Task: estimate the r2SCAN+rVV10 result for a substrate-free HfO₂ film 6 cation layers thick, cut parallel to the (101) plane of the tetragonal P42/nmc crystal (bare slab with 2 Al replacing Hf in the second cation layer and 1 oxygen vacancy per 45 Å² in-plane cell, indices in the 3.6 × 3.6 × 5.2 Å basis) (remark: not checked against measurements; the doped film is only metastable).
Answer: reaction energy for Al doping from corundum with monoclinic HfO₂ as the by-product 0.646 eV per Al and ΔE_vac(doped) − ΔE_vac(undoped) with ΔE_vac taken as dopant-side face minus far face -0.84 eV

Task: estimate the r2SCAN+rVV10 result for a substrate-free ZrO₂ film 6 cation layers thick, cut parallel to the (101) plane of the tetragonal P42/nmc crystal (indices based on a 3.6 × 3.6 × 5.2 Å unit cell, no adsorbates, 2 Al_Zr + 1 V_O per 45 Å² cell, dopants at the slab center) (remark: not checked against measurements; the doped film is only metastable).
Answer: reaction energy for Al doping from corundum with monoclinic ZrO₂ as the by-product 1.320 eV per Al and absolute difference in vacuum-level step between the doped and undoped films 0.08 eV